formula & system & method & remark & top of the proposed energy profile, referenced to the adsorbed reactant [eV] \\
\hline
surface reaction MoO2Cl2_ads → MoO2Cl_ads + Cl_ads on Mo(321) with 7.2 × 10¹⁴ cm⁻² of preadsorbed CH3 & 1.11 nm² cell & r2SCAN+rVV10//rev-vdW-DF2 & the same calculation in rev-vdW-DF2 missed its lab check on clean surfaces' barriers; the layer rearranges into a higher form than its reference, and a lower one may exist; the barrier may be too high, as the path starts above the reactants' lowest state; the search may have missed a lower arrangement of the layer; no saddle was found on the path & 0.46 \\